CCSD(T)//ωB97X-D3(BJ) run on electron-attachment-induced cleavage of vapor-phase IrFCl into neutral IrCl and the atomic fluorine anion (remark: not checked against measurements) finished: thermochemical onset at 0 K = 1.34 eV
B2GP-PLYP-D3(BJ)//ωB97X-D3(BJ) run on gas-phase ion-pair formation e⁻ + SiMe2(OSiMe3)2 → CH3Si(O)(CH3)OSi(CH3)3⁻ + SiMe3⁺ + e⁻, parent molecule: octamethyltrisiloxane (remark: not checked against measurements) finished: thermochemical onset at 0 K = 8.82 eV
r2SCAN-D4//ωB97X-D3(BJ) run on gas-phase dissociative ionization e⁻ + AlMe2(vinyl) → AlMe(vinyl) + CH3⁺ + 2 e⁻ (remark: not checked against measurements) finished: thermochemical onset at 0 K = 13.43 eV
ωB97M-V//ωB97X-D3(BJ) run on electron-attachment-induced cleavage of vapor-phase IrH(CO)3 into neutral Ir(CO)3 and the atomic hydrogen anion (remark: not checked against measurements) finished: thermochemical onset at 0 K = 2.65 eV
r2SCAN-D4//ωB97X-D3(BJ) run on the gas-phase dissociative electron attachment e⁻ + RuO2 → RuO + O⁻ (remark: not checked against measurements) finished: thermochemical onset at 0 K = 3.67 eV
r2SCAN-D4//ωB97X-D3(BJ) run on gas-phase Rh(CO)3⁺ production via e⁻ + Rh(CO)4 → Rh(CO)3⁺ + CO + 2e⁻ (remark: not checked against measurements) finished: thermochemical onset at 0 K = 8.91 eV
PBE0-D3(BJ)//ωB97X-D3(BJ) run on electron-attachment-induced cleavage of vapor-phase WCl(NH2) into neutral W(NH2) and the atomic chlorine anion (remark: not checked against measurements; a ground state's spin is unsure) finished: thermochemical onset at 0 K = 1.32 eV
ωB97M-V//ωB97X-D3(BJ) run on the gas-phase dissociative electron attachment e⁻ + Rh(O2CH)3 → Rh(O2CH)2 + O2CH⁻ (remark: not checked against measurements) finished: thermochemical onset at 0 K = -0.55 eV
PBE0-D3(BJ)//ωB97X-D3(BJ) run on gas-phase dissociative ionization e⁻ + Me2S2 → CH3SS + CH3⁺ + 2 e⁻, parent molecule: dimethyl disulfide (remark: not checked against measurements) finished: thermochemical onset at 0 K = 12.39 eV
B2GP-PLYP-D3(BJ)//ωB97X-D3(BJ) run on gas-phase ion-pair formation e⁻ + SiMe2(NH2)2 → SiMe(NH2)2⁺ + CH3⁻ + e⁻ (remark: not checked against measurements) finished: thermochemical onset at 0 K = 9.29 eV
B2GP-PLYP-D3(BJ)//ωB97X-D3(BJ) run on electron-induced dipolar dissociation of gaseous CrO2Cl(NH2) into O⁻ and CrOCl(NH2)⁺ (remark: not checked against measurements; the double hybrid and the other functionals disagree) finished: thermochemical onset at 0 K = 14.39 eV
CCSD(T)//ωB97X-D3(BJ) run on gas-phase electron-impact dissociative ionization Pb(OH) + e⁻ → Pb⁺ + OH + 2e⁻ (remark: not checked against measurements) finished: thermochemical onset at 0 K = 9.85 eV
ωB97M-V//ωB97X-D3(BJ) run on gas-phase dissociative ionization e⁻ + SiMe2(OtBu) → SiMe(OtBu)⁺ + CH3 + 2 e⁻ (remark: not checked against measurements) finished: thermochemical onset at 0 K = 9.69 eV
CCSD(T)//ωB97X-D3(BJ) run on gas-phase ion-pair formation e⁻ + NHiPr → NiPr⁺ (rearranged) + H⁻ + e⁻, parent molecule: isopropylaminyl radical (remark: not checked against measurements) finished: thermochemical onset at 0 K = 9.41 eV
ωB97M-V//ωB97X-D3(BJ) run on gas-phase ion-pair formation e⁻ + Si(OMe)3(O2CH) → Si(OMe)3⁺ + O2CH⁻ + e⁻ (remark: not checked against measurements) finished: thermochemical onset at 0 K = 8.07 eV
PBE0-D3(BJ)//ωB97X-D3(BJ) run on gas-phase ion-pair formation e⁻ + SbH2(SiMe3) → SbH(SiMe3)⁺ (rearranged) + H⁻ + e⁻ (remark: not checked against measurements) finished: thermochemical onset at 0 K = 9.60 eV
r2SCAN-D4//ωB97X-D3(BJ) run on gas-phase dissociative ionization e⁻ + Mg(NMe2)(OH) → Mg(NMe2)⁺ + OH + 2 e⁻ (remark: not checked against measurements; a ground state's spin is unsure) finished: thermochemical onset at 0 K = 11.18 eV
B2GP-PLYP-D3(BJ)//ωB97X-D3(BJ) run on the gas-phase ion-pair formation e⁻ + SiMe(OMe)2 → Si(OMe)2⁺ + CH3⁻ + e⁻ (remark: not checked against measurements) finished: thermochemical onset at 0 K = 10.13 eV
ωB97M-V//ωB97X-D3(BJ) run on gas-phase dissociative electron attachment e⁻ + Hf(OEt)2 → Hf(OEt) + OEt⁻ (remark: not checked against measurements) finished: thermochemical onset at 0 K = 3.56 eV
r2SCAN-D4//ωB97X-D3(BJ) run on dissociative electron attachment to gas-phase CHF=CF giving H⁻ + C2F2, parent molecule: 1,2-difluorovinyl radical (remark: not checked against measurements) finished: thermochemical onset at 0 K = 2.32 eV
ωB97M-V//ωB97X-D3(BJ) run on dissociative ionization of gaseous HfOCl2 into HfCl2 + O⁺ + 2 e⁻ by electron impact (remark: not checked against measurements) finished: thermochemical onset at 0 K = 20.87 eV
CCSD(T)//ωB97X-D3(BJ) run on gas-phase dissociative electron attachment e⁻ + ZnMe(NHMe) → Zn(NHMe) + CH3⁻ (remark: not checked against measurements) finished: thermochemical onset at 0 K = 3.30 eV
ωB97M-V//ωB97X-D3(BJ) run on dissociative ionization of gaseous SFCl into SCl + F⁺ + 2 e⁻ by electron impact (remark: not checked against measurements) finished: thermochemical onset at 0 K = 21.02 eV
B2GP-PLYP-D3(BJ)//ωB97X-D3(BJ) run on dissociative ionization of gaseous GaHI into GaI + H⁺ + 2 e⁻ by electron impact (remark: not checked against measurements) finished: thermochemical onset at 0 K = 14.56 eV
ωB97M-V//ωB97X-D3(BJ) run on gas-phase electron-impact dissociative ionization Co(OAc)2 + e⁻ → OAc⁺ (rearranged) + Co(OAc) + 2e⁻ (remark: not checked against measurements) finished: thermochemical onset at 0 K = 12.49 eV
ωB97M-V//ωB97X-D3(BJ) run on gas-phase ion-pair formation e⁻ + SbH2(iPr) → SbH(iPr)⁺ (rearranged) + H⁻ + e⁻ (remark: not checked against measurements) finished: thermochemical onset at 0 K = 9.61 eV
PBE0-D3(BJ)//ωB97X-D3(BJ) run on the gas-phase dissociative electron attachment e⁻ + InF2(OH) → InF2⁻ + OH (remark: not checked against measurements) finished: thermochemical onset at 0 K = 0.17 eV
PBE0-D3(BJ)//ωB97X-D3(BJ) run on gas-phase dissociative electron attachment e⁻ + MoCp2(OMe)2 → MoCp2(OMe) + OCH3⁻ (remark: not checked against measurements) finished: thermochemical onset at 0 K = 0.82 eV
r2SCAN-D4//ωB97X-D3(BJ) run on dissociative electron capture by gaseous SFCl to give SF⁻ and atomic chlorine (remark: not checked against measurements) finished: thermochemical onset at 0 K = 0.73 eV
B2GP-PLYP-D3(BJ)//ωB97X-D3(BJ) run on the gas-phase dissociative ionization e⁻ + Si(iBu)F3 → SiF3⁺ + iBu + 2 e⁻ (remark: not checked against measurements) finished: thermochemical onset at 0 K = 13.25 eV
CCSD(T)//ωB97X-D3(BJ) run on gas-phase dissociative ionization e⁻ + CF3CF=CHF → CF3CCHF⁺ (rearranged) + F + 2 e⁻, parent molecule: (Z)-1,2,3,3,3-pentafluoropropene finished: thermochemical onset at 0 K = 13.08 eV
B2GP-PLYP-D3(BJ)//ωB97X-D3(BJ) run on gas-phase dissociative ionization e⁻ + BCl2(NMe3) → BCl2⁺ + NMe3 + 2 e⁻ (remark: not checked against measurements) finished: thermochemical onset at 0 K = 8.75 eV